DFT results

* zinc- and titanium-codoped wurtzite AlN, with 8.33% and 8.33% of cation sites occupied, respectively, stress-free, one quasi-random Al40Zn4Ti4N48 cell, uniform polarization reversal through the layered hexagonal structure: PBEsol (remark: not checked against measurements) polarization switching barrier 147.1 meV per formula unit, E_reversed − E_initial (dopants fixed in place) 3.1 meV per formula unit, spontaneous polarization Ps (half the switched charge along c) 129.5 μC/cm²